Q: What does HSE06 give for Ti2Ta2NbRu5 (space group P4/mmm, No. 123)?
A: The density of states within about 0.4 eV of the Fermi energy is 0.315 states/eV per atom.

Q: What does r2SCAN give for Co3PtPd2 (100) (space group C2/m, No. 12) (slab thickness = 21.9 Å)?
A: The work function is 4.60 eV.

Task: estimate the r2SCAN result for Zr2PdZn2 (space group P4/mbm, No. 127).
Answer: density of states within about 0.4 eV of the Fermi energy 0.714 states/eV per atom

Task: estimate the PBEsol+SOC result for a neutral Ta antisite on the Al site in AlTiTaO6 (space group P42nm, No. 102) (36-atom supercell).
Answer: total spin magnetic moment of the cell 0.000 μB and maximum local spin moment 0.001 μB

Q: What does r2SCAN give for TiCoP (010) (space group Pnma, No. 62) (slab thickness = 3.5 Å)?
A: The surface energy is 2.62 J/m2.

Task: estimate the r2SCAN result for VAu3 (space group P63/mmc) (remark: not the ground state).
Answer: magnetization M 0.75 μ_B/atom

Task: estimate the PBEsol result for a substitutional O impurity at the N site (next to 3 Nb and 3 V) in Nb3V2N5 (space group P-6m2, No. 187) (site fraction 1/20).
Answer: density of states within about 0.4 eV of the Fermi energy 0.171 states/eV per atom

Q: What does PET-OMAD-S (machine-learned potential) give for Y3Zn2Ga (110) (space group P4/mmm, No. 123) (slab thickness = 9.9 Å)?
A: The surface energy is 1.03 J/m2.

Q: What does HSE06+D3 give for a two-dimensional structure of Sn4TeS7 (space group P3m1, No. 156) (1-layer)?
A: The computed smallest direct gap is 1.617 eV.

Q: What does v2-sregTM give for a substitutional Nb impurity at the Ti site in anti-rutile dititanium nitride (site fraction 1/16)?
A: The density of states within about 0.4 eV of the Fermi energy is 0.490 states/eV per atom.

Q: What does PBEsol give for Ca2Au2Zn (100) (space group P4/mbm, No. 127) (slab thickness = 3.7 Å)?
A: The surface energy is 0.86 J/m2.

Q: What does HISS give for a two-dimensional structure of Ni5GeS2 (space group I4/mmm, No. 139) (1-layer)?
A: The work function is 5.80 eV.

Q: What does PET-OMAD-S (machine-learned potential) give for LaGaAl3 (space group I4mm, No. 107)?
A: The G_VRH is 17.63 GPa, the Young's modulus E in the Hill approximation is 48.73 GPa, the C11 is 83.51 GPa, the C12 is 62.63 GPa, the C13 is 55.47 GPa and the C33 is 109.4 GPa.

Task: estimate the HSE06 result for a substitutional Mo impurity at the W site in V6WGe (space group Pm-3, No. 200) (site fraction 1/4).
Answer: density of states within about 0.4 eV of the Fermi energy 0.583 states/eV per atom

Q: What does r2SCAN give for CuAg3V4O12 (space group Immm, No. 71) (remark: doubtful: the cell and its end members may not have kept one structure)?
A: The enthalpy of mixing ΔH_mix from the Im-3 end members CuVO3 and AgVO3 is -0.056 meV atom⁻¹.

Q: What does r2SCAN give for a neutral Se antisite on the S site (site 3 of 3) in TiPt4S3Se7 (space group P3m1, No. 156) (pure-element reservoirs, 45-atom supercell) (remark: doubtful: it includes the strain energy of another functional's geometry)?
A: The E_f is 0.00 eV.

Task: estimate the PET-OMat-S+D3(BJ) (machine-learned potential) result for the (11-20) surface of hexagonal CsVCl3 (space group P63/mmc) (14.4 Å film) (remark: not the ground state).
Answer: surface energy 0.27 J/m2

Task: estimate the HISS+SOC result for the (11-20) surface of Ca4N2BrI (space group R-3m) (7.4 Å film).
Answer: computed band gap 2.31 eV

Task: estimate the r2SCAN result for the (110) surface of RuCuZn2 (space group Fm-3m) (6.2 Å film).
Answer: average nearest-neighbor distance 2.517 angstrom, height difference between the highest and lowest nuclei in the film 4.341 angstrom and minimum nearest-neighbour distance 2.475 angstrom

Q: What does r2SCAN+rVV10 give for NaCl-type tin arsenide (110) (slab thickness = 16.2 Å)?
A: The work function is 4.71 eV.

Task: estimate the HSE12 result for Ti2WAl (110) (space group Fm-3m, No. 225) (slab thickness = 8.9 Å).
Answer: density of states within about 0.2 eV of the Fermi energy 0.518 states/eV per atom

Task: estimate the EAM (force field) result for FePt5Ni6 (space group Immm, No. 71).
Answer: G_VRH 52.52 GPa, Young's modulus E in the Hill approximation 145.1 GPa, Poisson's ratio (Hill) 0.381, isotropic aggregate VP 4.178 km/s, shear sound speed (polycrystalline) 1.831 km/s and Debye temperature from elastic constants 267.2 K

Q: What does HISS give for In6ReSe7 (space group P1) (middle pair)?
A: The computed largest energy gap near the Fermi level is 0.972 eV and the computed HOMO-LUMO gap is 0.972 eV.

Q: What does AM05 give for MgPtIn4 (space group I4/mcm, No. 140)?
A: The density of states within about 0.4 eV of the Fermi energy is 0.380 states/eV per atom.